First-principles data

K2TaO3(OH) (space group Cm) by r2SCAN meta-GGA => heat of formation -2.36 eV/atom
SbAsO3 (space group P21/c) by r2SCAN+D3 => heat of formation -1.33 eV/atom
zinc chromium vanadium oxide ZnCrVO4 (space group Imma) by r2SCAN meta-GGA => heat of formation -2.33 eV/atom
Mg2MnPBr3 (space group P3m1) by r2SCAN meta-GGA => heat of formation -1.32 eV/atom
cesium rhodium phosphide CsRh2P2 (space group I4/mmm) by r2SCAN+rVV10 => heat of formation -0.86 eV/atom
VO2F (space group Pm) by r2SCAN+U => heat of formation -2.43 eV/atom
zinc hafnium titanium nitride Zn2HfTiN4 (space group Pm) by HSE06 hybrid DFT => heat of formation -0.97 eV/atom
KCaBi (space group P63/mmc) by r2SCAN+rVV10 => heat of formation -0.83 eV/atom